Within HSE06, a neutral N interstitial in Zr2Rh3Si (space group R-3m) (24-atom cell, from the pure elements) (remark: doubtful: it includes the strain energy of another functional's geometry) is found to have a defect formation energy of -0.04 eV.

Within PBEsol, a neutral Te-on-Cu antisite (site 1 of 3) in Cu6TaVTe8 (space group P-4m2) (32-atom cell, from the pure elements) is found to have a defect formation energy of 2.60 eV.